{"formula": "CdZn2O3", "sg": "#8", "case": "uniaxially strained by +0.75% along [100]", "xc": "PBE+D3", "volume per atom [Å^3/atom]": 13.6}